DFT results

1. amorphous InGaZnO4 of low density (5.24 g/cm³), In atom (with a share of the trapped electrons; neighbours O at 2.13, 2.22 and 2.32 Å; nearest metal Zn at 2.65 Å; 1.7 Å from the defect) at an O vacancy (charge 0; the missing O was bonded to 1 In and 2 Zn; nearest metals In at 1.7 Å, Zn at 1.7 Å, Zn at 2.9 Å, Ga at 3.1 Å and Ga at 3.3 Å): LAK ΔSCF on r2SCAN geometries (remark: not checked against measurements; a learned potential made the glass) core-electron binding energy shift ΔCEBE of In 3d from the In mean in the defect-free film -0.17 eV